r2SCAN run on planar-constrained hexagonal h-AlN with 12.5% of the cations replaced by Be and 12.5% by Hf, stress-free, Al₃₆Be₆Hf₆N₄₈ SQS supercell, one configuration (remark: not checked against measurements) finished: lattice constant a = 3.309 Å, lattice constant c = 4.281 Å
r2SCAN+rVV10//rev-vdW-DF2 run on Cl atom transfer from adsorbed Ti(CH₃)Cl₃ to the Al-terminated Al₃Ti(110) surface, leaving Ti(CH₃)Cl₂* (remark: the same calculation in rev-vdW-DF2 missed its lab check) finished: activation barrier from the adsorbed reactant = 0.62 eV, energy of the transition state relative to the gas-phase reactant = -1.71 eV
rev-vdW-DF2 run on pristine Ru(0001) slab, band of the skeletal bend at N bonded to two C, Ru and Ta (mixed with the skeletal bend at Ta bonded to four N and three Ru; the lower in wavenumber of 2 such; 3 modes per cell) at the reacting site after the step Ta(NMe2)5 → Ta(NMe2)4* + NMe2*, A_cell = 1.0 nm² (remark: not checked against measurements; the product may have lower forms) finished: infrared intensity (per cell, field normal to the surface) = 4.3 km/mol
r2SCAN run on single F atom inserted into amorphous WSi₂, single-cell value, site of lowest energy, neighbors Si (1.65 Å), Si (2.71 Å), Si (2.72 Å) (remark: a most stable site has a host atom moved to another place, and a lower one may have been missed; a learned potential made the glass) finished: vibrational frequency of F in the fixed host (lowest of three modes) = 136 cm⁻¹, vibrational frequency of F in the fixed host (middle of three modes) = 277 cm⁻¹, vibrational frequency of F in the fixed host (highest of three modes) = 587 cm⁻¹
r2SCAN ΔSCF on r2SCAN+rVV10 geometries run on bare m-ZrO₂(1̄11) surface, Al atom (bonded to 2 C and Cl, and to O of the surface) of intact adsorbed AlMe2Cl, θ = 0.75 nm⁻² (remark: its lab check passed, but had no case like this; its calibration, in a metal, may not carry over) finished: core-level Al 2p3/2 binding energy (from the vacuum level of the adsorbate-free surface, calibrated to one measured line) = 78.23 eV
PBEsol + Landauer transport run on W at the Σ11 (332)[1-10] symmetric tilt grain boundary in fcc Cu, substituting for Cu, 0.83 solute atoms per nm² (remark: the same calculation in r2SCAN missed its lab check on pure metals' clean boundaries; may not be converged) finished: specific resistance added to the clean boundary's = 0.22 fΩ m², specific resistance = 0.402 fΩ m², mean electron reflection probability = 31.1 %, Landauer conductance per area = 0.7728 ×10¹⁵ S/m²
r2SCAN on HSE06 geometries run on silicon, substitutional germanium dopant next to a substitutional sulfur dopant, charge +1, spin 1/2, about C3v symmetry, nucleus: Si with 4 Si at 2.35 to 2.36 Å, 5.76 Å from the atom with the most spin, mean of 3 alike (remark: the isotropic part lacks core polarization) finished: isotropic ²⁹Si hyperfine coupling a = -27.3 MHz, axial ²⁹Si hyperfine coupling b (A∥ = a + 2b) = -1.57 MHz
r2SCAN ΔSCF on r2SCAN+rVV10 geometries run on pristine tantalum (110) substrate, surface Ta atom (bonded to H and 10 Ta; level with the adsorbate-free surface's top heavy atom; one of 4 alike) beside reacted H2S (split into S (on Ta) and 2 × H (on Ta)), θ = 0.81 nm⁻² (remark: other products may be lower) finished: core-level Ta 4f7/2 binding energy (from the Fermi level, calibrated to one measured line) = 21.92 eV, core-level Ta 4f7/2 binding-energy shift (relative to the substrate's own line) = 0.35 eV, initial-state part of the Ta 4f7/2 shift (relative to the substrate's own line) = 0.45 eV, final-state (screening) part of the Ta 4f7/2 shift (relative to the substrate's own line) = -0.10 eV
optB88-vdW//rev-vdW-DF2 run on reaction RhCl(CO)₂* + B* → Rh(CO)₂* + BCl* on the Rh(100) surface (remark: this method puts whole depositions too far uphill) finished: reaction energy (each species adsorbed separately) = 0.15 eV
HSE06 run on α-quartz silica, substitutional boron impurity at the silicon site next to a substitutional sulfur impurity at the oxygen site, charge +2, spin 1/2, about C1 symmetry, nucleus: Si with 3 O at 1.58 to 1.60 Å and 1 S at 2.36 Å, 2.36 Å from the atom with the most spin (remark: the isotropic part lacks core polarization) finished: isotropic ²⁹Si hyperfine coupling a = 19.6 MHz, axial ²⁹Si hyperfine coupling b (A∥ = a + 2b) = 0.76 MHz
r2SCAN run on RuSi (Pm-3m), Cr migration by the vacancy mechanism, on Si's site, paired with a vacancy of Si (remark: not checked against measurements) finished: solute-vacancy binding energy (positive if they attract) = -0.04 eV
B2GP-PLYP-D3(BJ)//ωB97X-D3(BJ) run on gaseous Mo(acac)3⁺, triplet, cation of: tris(acetylacetonato)molybdenum (remark: the singlet is spin-contaminated, so the true gap is probably about twice this) finished: electronic energy of the singlet relative to the triplet = 0.36 eV
PBEsol run on polar orthorhombic (Pca21) HfO2 with In on 6.25% of the cation sites and compensating vacancies on 1.56% of the O sites, clamped to the polar phase's (001) plane at 0% biaxial strain, in its own lowest orientation, one quasi-random Hf30In2O63 cell (remark: not checked against measurements) finished: shortest edge of the pseudocubic cell = 5.028 Å, middle edge of the pseudocubic cell = 5.061 Å, longest edge of the pseudocubic cell = 5.231 Å
B3LYP-D4/C-PCM with no outer waters run on aqueous-phase [CuF₃(H₂O)₃], six-coordinate octahedral, total spin 1 finished: O-H bond length of the most positive H = 0.974 Å, zero-point energy = 211.7 kJ/mol, coordination number of Cu = 6
optB86b-vdW run on parallel bilayer of H-WTe2 on ZrS2 sliding from AbC AbA to AbC BcB stacking, site order bottom to top, uppercase = anion, coherently strained layers (remark: not checked against measurements; rough, as the gap is nearly or fully closed; sensitive to the choice of valence shells) finished: interlayer binding energy (in AbC AbA stacking) = 25.42 meV/Å², sliding barrier (out of AbC AbA stacking) = 26.88 meV per unit cell, sliding barrier per area (out of AbC AbA stacking) = 2.415 meV/Å², sliding barrier (out of AbC BcB stacking) = 9.45 meV per unit cell, peak interlayer shear stress (out of AbC AbA stacking) = 530 MPa
rev-vdW-DF2 run on two-layer MoSSe stack with atomic planes Se, Mo, S, S, Mo, Se from bottom to top, under interlayer sliding from AbA BcB into AbA CaC stacking, out-of-plane pressure of 8 GPa, stacking labeled bottom to top, anions in uppercase (remark: the same calculation in r2SCAN+rVV10 missed its lab check; sensitive to the choice of valence shells) finished: width of a shear domain wall (Frenkel-Kontorova model) = 1.96 nm